- rhombohedral Sc2AsTe in R3m: r2SCAN absorptive part of the interband relative permittivity at 0.5 eV 0.00, absorptive part of the interband relative permittivity at 0.75 eV 0.38, absorptive part of the interband relative permittivity at 1 eV 5.6, absorptive part of the interband relative permittivity at 1.25 eV 10, absorptive part of the interband relative permittivity at 1.5 eV 12, absorptive part of the interband relative permittivity at 2 eV 12
- orthorhombic HoNiSn in Pnma: r2SCAN absorptive part of the interband relative permittivity at 3 eV 12, absorptive part of the interband relative permittivity at 5 eV 9.0